Simulation summary

r2SCAN run on CoFe4Zr [R3m, #160] finished: theoretical bandgap = 0.0 eV
TM run on Hg2CuBSe4 [I-4, #82] finished: average volume per atom = 22 Å3/atom
HSE06 run on ordered Ga0.5Al0.5BN2 [R3m, #160], at 9 GPa finished: theoretical bandgap = 4.0 eV
HSE12s run on SnAu7 [Fm-3m, #225] (remark: without LO-TO splitting) finished: ω_max(Γ) = 137 cm⁻¹
rigid-ion Morse (force field) run on ZrBa2GeO6 [P4/mmm, #123] finished: average volume per atom = 13 Å3/atom
HSE06 run on GaZnTiMg [Pmmm, #47] (remark: without LO-TO splitting) finished: ω_max(Γ) = 326 cm⁻¹
PBEsol run on Pd4Se [P-42_1c, #114], -1% biaxial strain in the (001) plane (remark: without LO-TO splitting) finished: ω_max(Γ) = 235 cm⁻¹
rSCAN run on RhMo2Nb3 [P4/mmm, #123] (remark: doubtful: it includes the strain energy of another functional's geometry) finished: formation energy per atom = -0.2 eV atom⁻¹
PET-OMat-S (machine-learned potential) run on MgBa2S2Br2 [I4/mmm, #139] finished: G_Hill = 17.36 GPa, Young's modulus E in the Hill approximation = 44.64 GPa, elastic stiffness constant C11 = 67.86 GPa, elastic stiffness constant C12 = 22.98 GPa, elastic stiffness constant C13 = 18.82 GPa, elastic stiffness constant C33 = 57.25 GPa
PET-OMAD-S (machine-learned potential) run on ordered Ga0.5Al0.5As [P3m1, #156] finished: bulk modulus B = 68 GPa
Stillinger-Weber (force field) run on ordered Hg0.5Cd0.5Se [Pmc2_1, #26] (remark: without LO-TO splitting) finished: ω_max(Γ) = 244 cm⁻¹
PBEsol run on GaNi2Hf [Immm, #71] finished: lattice parameter a = 4.249 Å, unit cell dimension b = 4.245 Å, cell length c = 5.994 Å, ρ_calc = 11.23 g cm⁻³, ⟨dNN⟩ = 2.597 Å, average bond length from Hf to its 8 closest atoms = 2.599 Å